The complex formed by an O interstitial and a Zr-for-Hf substitution in ferroelectric orthorhombic HfO2 (charge +1, spin 1/2, about C1 symmetry, nucleus: O with 1 O at 1.31 Å, 1 Zr at 2.16 Å and 2 Hf at 2.19 to 2.84 Å, part of the defect, 1.31 Å from the atom with the most spin) was studied in DD-PBE0 on HSE06 geometries (remark: this charge is never the stable one; the electron may be partly the host's own), where its ¹⁷O A_iso equals -28.2 MHz, its anisotropic ¹⁷O hyperfine coupling constant b (A∥ = a + 2b) equals -64.1 MHz, its ¹⁷O quadrupole coupling constant equals -14.4 MHz and its ∫(ρ↑ − ρ↓) dV over the atom's Voronoi cell equals 0.352 electrons.